crystal  case  functional  remark  result
a-InZnO (In:Zn = 5:1)  O atom (bonded to 4 In; 2.79 Å from the defect) at an O vacancy (charge 0; the missing O was bonded to 3 In; nearest metals In at 1.5 Å, In at 1.9 Å, In at 2.7 Å, In at 2.8 Å and Zn at 2.9 Å)  HSE06 on r2SCAN geometries  such values missed their lab check; a learned potential made the glass  ¹⁷O quadrupole coupling C_Q (eQV_zz/h) 2.63 MHz
amorphous-phase InGaZnO4  O atom (bonded to 1 Ga and 3 Zn; to 1 Ga and 2 Zn without the defect; 2.62 Å from the defect) at an O vacancy with one H 4.1 Å away (charge -1; as H on metal; the missing O was bonded to 2 Ga and 1 Zn; the metals nearest to the vacant site are In at 2.0 Å, In at 2.1 Å, In at 2.4 Å, Ga at 2.8 Å and Ga at 3.5 Å)  LAK on r2SCAN geometries  such values missed their lab check; a learned potential made the glass; it may ionize in a larger cell; metals trap two of the electrons, and in HSE06 such forms are almost never as stable as charge +1; the sign means little, as η is near 1  ¹⁷O quadrupole coupling C_Q (eQV_zz/h) -2.42 MHz
a-InGaO (In:Ga = 1:5)  O atom (bonded to 3 Ga; 3.20 Å from the defect) at an O vacancy with one H 3.0 Å away (charge -1; as H on metal; the missing O was bonded to 3 Ga; the metals nearest to the vacant site are Ga at 1.4 Å, Ga at 1.7 Å, Ga at 2.2 Å, Ga at 3.5 Å and Ga at 3.5 Å)  r²SCAN  such values missed their lab check; a learned potential made the glass; metals trap two of the electrons, and in HSE06 such forms are almost never as stable as charge +1; includes a lasting rearrangement of the glass  ¹⁷O quadrupole coupling C_Q (eQV_zz/h) 4.32 MHz; ηQ 0.77
amorphous 3:1:1 indium-gallium-zinc oxide  O atom (bonded to 2 In and 1 Ga; 3.56 Å from the defect) at an O vacancy (charge 0; the missing O was bonded to 3 In and 1 Zn; nearest metals In at 1.8 Å, In at 2.1 Å, Zn at 2.4 Å, In at 2.4 Å and Ga at 2.9 Å)  LAK on r2SCAN geometries  such values missed their lab check; a learned potential made the glass  ¹⁷O quadrupole coupling C_Q (eQV_zz/h) 5.22 MHz
a-InGaO (In:Ga = 1:2)  O atom (bonded to 2 In and 2 Ga; 3.02 Å from the defect) at interstitial H (charge +1; as a hydroxyl; nearest metals Ga at 2.4 Å, In at 2.6 Å, In at 2.7 Å, In at 3.0 Å and Ga at 3.1 Å)  LAK on r2SCAN geometries  such values missed their lab check; a learned potential made the glass  ¹⁷O quadrupole coupling C_Q (eQV_zz/h) 3.01 MHz
amorphous Ga2O3  O atom (bonded to 3 Ga; 2.90 Å from the defect) at interstitial H (charge +1; as a hydroxyl; nearest metals Ga at 2.4 Å, Ga at 2.4 Å, Ga at 2.8 Å, Ga at 3.0 Å and Ga at 3.3 Å)  HSE06 on r2SCAN geometries  such values missed their lab check; a learned potential made the glass  ¹⁷O quadrupole coupling C_Q (eQV_zz/h) 5.28 MHz
a-GaZnO (Ga:Zn = 5:1)  O atom (bonded to 2 Ga and 1 Zn; 2.76 Å from the defect) at an O vacancy (charge 0; the missing O was bonded to 3 Ga; nearest metals Ga at 1.5 Å, Ga at 1.6 Å, Ga at 2.2 Å, Ga at 3.1 Å and Zn at 3.5 Å)  r²SCAN  such values missed their lab check; a learned potential made the glass  ¹⁷O quadrupole coupling C_Q (eQV_zz/h) 5.19 MHz; ηQ 0.28
amorphous Ga-Zn oxide (Ga:Zn = 1:5)  O atom (of a hydroxyl; neighbours Zn at 1.92 Å (which has 4 O), Zn at 1.95 Å (4 O); H at 0.991 Å; 0.99 Å from the defect) at interstitial H (charge +1; as a hydroxyl; nearest metals Zn at 2.5 Å, Zn at 2.5 Å, Zn at 2.6 Å, Zn at 2.8 Å and Zn at 2.9 Å)  HSE06 on r2SCAN geometries  such values missed their lab check; a learned potential made the glass; includes a lasting rearrangement of the glass  ¹⁷O quadrupole coupling C_Q (eQV_zz/h) -5.56 MHz; ηQ 0.73
amorphous 2:3:1 indium-gallium-zinc oxide  O atom (bonded to 3 Ga and 1 Zn; to 2 Ga and 1 Zn without the defect; 3.70 Å from the defect) at an O vacancy (charge +2; the missing O was bonded to 2 In, 1 Ga and 1 Zn; nearest metals In at 2.0 Å, Zn at 2.0 Å, In at 2.4 Å, Ga at 2.6 Å and Ga at 3.6 Å)  r²SCAN  such values missed their lab check; a learned potential made the glass  ¹⁷O quadrupole coupling C_Q (eQV_zz/h) -4.06 MHz; ηQ 0.46
amorphous 5:1:6 indium-gallium-zinc oxide  O atom (bonded to 1 In and 3 Zn; 3.37 Å from the defect) at an O vacancy (charge 0; the missing O was bonded to 3 In; nearest metals In at 1.5 Å, In at 2.2 Å, In at 2.6 Å, In at 3.5 Å and Zn at 3.5 Å)  HSE06 on r2SCAN geometries  such values missed their lab check; a learned potential made the glass; includes a lasting rearrangement of the glass  ¹⁷O quadrupole coupling C_Q (eQV_zz/h) -3.13 MHz
amorphous In-Zn oxide (In:Zn = 1:2)  O atom (bonded to 2 In and 1 Zn at 1.92 to 2.08 Å), defect-free, quenched sample 5  r2SCAN with semicore states  such values missed their lab check; a learned potential made the glass; the sign means little, as η is near 1  ¹⁷O quadrupole coupling C_Q (eQV_zz/h) 4.41 MHz
amorphous 1:1:4 indium-gallium-zinc oxide  O atom (bonded to 4 Zn; 2.62 Å from the defect) at an O vacancy holding one H (charge -1; as H on metal; the missing O was bonded to 1 In and 2 Zn; nearest metals Zn at 1.6 Å, Zn at 1.8 Å, In at 1.8 Å, Zn at 2.8 Å and In at 2.9 Å)  HSE06 on r2SCAN geometries  such values missed their lab check; a learned potential made the glass; metals trap two of the electrons, and in HSE06 such forms are almost never as stable as charge +1  ¹⁷O quadrupole coupling C_Q (eQV_zz/h) 1.33 MHz
a-InGaO (In:Ga = 1:1)  O atom (bonded to 2 In and 1 Ga; 3.24 Å from the defect) (the higher in coupling of 2 such) at an O vacancy (charge +2; the missing O was bonded to 1 In and 2 Ga; nearest metals In at 2.4 Å, Ga at 2.9 Å, In at 3.3 Å, Ga at 3.4 Å and Ga at 3.5 Å)  LAK on r2SCAN geometries  such values missed their lab check; a learned potential made the glass; includes a lasting rearrangement of the glass  ¹⁷O quadrupole coupling C_Q (eQV_zz/h) 5.59 MHz
amorphous In-Zn oxide (In:Zn = 1:3)  O atom (bonded to 1 In and 3 Zn; 3.93 Å from the defect) at an O vacancy (charge +2; the missing O was bonded to 4 Zn; nearest metals Zn at 1.9 Å, Zn at 2.1 Å, Zn at 2.4 Å, Zn at 2.9 Å and Zn at 2.9 Å)  HSE06 on r2SCAN geometries  such values missed their lab check; a learned potential made the glass  ¹⁷O quadrupole coupling C_Q (eQV_zz/h) -1.53 MHz
a-GaZnO (Ga:Zn = 1:2)  O atom (neighbours Ga at 1.89 Å (which has 4 O), Zn at 2.00 Å (4 O), Zn at 2.04 Å (3 O), Zn at 2.11 Å (5 O); 2.8 Å from the defect) at an O vacancy (charge +2; the missing O was bonded to 1 Ga and 3 Zn; nearest metals Zn at 2.1 Å, Zn at 2.3 Å, Zn at 2.5 Å, Ga at 3.1 Å and Zn at 3.3 Å)  r²SCAN  such values missed their lab check; a learned potential made the glass; includes a lasting rearrangement of the glass  ¹⁷O quadrupole coupling C_Q (eQV_zz/h) -4.29 MHz; ηQ 0.46
a-GaZnO (Ga:Zn = 1:1)  O atom (bonded to 1 Ga and 2 Zn; 3.57 Å from the defect) at an O vacancy (charge +2; the missing O was bonded to 3 Ga; nearest metals Ga at 1.8 Å, Ga at 1.8 Å, Ga at 2.3 Å, Zn at 3.3 Å and Zn at 3.4 Å)  LAK on r2SCAN geometries  such values missed their lab check; a learned potential made the glass; includes a lasting rearrangement of the glass  ¹⁷O quadrupole coupling C_Q (eQV_zz/h) 3.98 MHz
amorphous In-Ga oxide (In:Ga = 3:1)  O atom (bonded to 3 In and 1 Ga; 2.36 Å from the defect) at interstitial H (charge -1; as H on metal; nearest metals In at 1.8 Å, In at 1.9 Å, Ga at 2.8 Å, In at 3.1 Å and In at 3.4 Å)  LAK on r2SCAN geometries  such values missed their lab check; a learned potential made the glass; usually not the lowest form at this charge  ¹⁷O quadrupole coupling C_Q (eQV_zz/h) 2.94 MHz
amorphous 3:2:1 indium-gallium-zinc oxide  O atom (bonded to 2 In and 2 Ga; 2.82 Å from the defect) at an O vacancy with one H 3.5 Å away (charge -1; as H on metal; the missing O was bonded to 1 Ga and 3 Zn; the metals nearest to the vacant site are Zn at 1.5 Å, Ga at 1.7 Å, Zn at 2.0 Å, In at 3.3 Å and Ga at 3.5 Å)  LAK on r2SCAN geometries  such values missed their lab check; a learned potential made the glass; metals trap two of the electrons, and in HSE06 such forms are almost never as stable as charge +1  ¹⁷O quadrupole coupling C_Q (eQV_zz/h) 2.45 MHz
amorphous 1:4:1 indium-gallium-zinc oxide  O atom (bonded to 3 Ga; 2.96 Å from the defect) at an O vacancy (charge 0; the missing O was bonded to 3 Ga; nearest metals Ga at 1.4 Å, Ga at 1.7 Å, Ga at 2.4 Å, Ga at 3.5 Å and In at 3.6 Å)  LAK on r2SCAN geometries  such values missed their lab check; a learned potential made the glass  ¹⁷O quadrupole coupling C_Q (eQV_zz/h) 4.57 MHz
a-InZnO (In:Zn = 2:1)  O atom (bonded to 1 In and 3 Zn at 1.97 to 2.22 Å), sample 4, generated by quenching, no defect introduced  r2SCAN with semicore states  such values missed their lab check; a learned potential made the glass; the sign means little, as η is near 1  ¹⁷O quadrupole coupling C_Q (eQV_zz/h) -1.88 MHz
amorphous 10:1:1 indium-gallium-zinc oxide  O atom (of a hydroxyl; neighbours Ga at 1.94 Å (which has 5 O), In at 2.31 Å (4 O), In at 2.52 Å (6 O); H at 0.992 Å; 0.99 Å from the defect) at interstitial H (charge -1; as a hydroxyl; nearest metals Ga at 2.5 Å, In at 2.7 Å, In at 2.9 Å, In at 2.9 Å and In at 2.9 Å)  LAK on r2SCAN geometries  such values missed their lab check; a learned potential made the glass; metals trap two of the electrons, and in HSE06 such forms are almost never as stable as charge +1  ¹⁷O quadrupole coupling C_Q (eQV_zz/h) -5.13 MHz; ηQ 0.63
amorphous 1:2:1 indium-gallium-zinc oxide  O atom (bonded to 2 In, 1 Ga and 1 Zn; 3.18 Å from the defect) at interstitial H (charge +1; as a hydroxyl; nearest metals Ga at 2.5 Å, In at 2.7 Å, In at 3.0 Å, Zn at 3.0 Å and Ga at 3.1 Å)  HSE06 on r2SCAN geometries  such values missed their lab check; a learned potential made the glass  ¹⁷O quadrupole coupling C_Q (eQV_zz/h) 2.42 MHz
amorphous-phase In2O3  O atom (bonded to 4 In; 3.40 Å from the defect) at an O vacancy holding one H (charge +1; as H on metal; the missing O was bonded to 4 In; nearest metals In at 2.3 Å, In at 2.4 Å, In at 2.5 Å, In at 2.5 Å and In at 3.0 Å)  HSE06 on r2SCAN geometries  such values missed their lab check; a learned potential made the glass  ¹⁷O quadrupole coupling C_Q (eQV_zz/h) -1.20 MHz
amorphous In-Ga-Zn oxide (In:Ga:Zn = 1:1:2)  O atom (bonded to 2 In and 1 Ga; 3.63 Å from the defect) at interstitial H (charge -1; as a hydroxyl; nearest metals Ga at 2.3 Å, Zn at 2.5 Å, Ga at 2.5 Å, Ga at 2.8 Å and Zn at 3.0 Å)  HSE06 on r2SCAN geometries  such values missed their lab check; a learned potential made the glass; metals trap two of the electrons, and in HSE06 such forms are almost never as stable as charge +1; includes a lasting rearrangement of the glass  ¹⁷O quadrupole coupling C_Q (eQV_zz/h) 5.87 MHz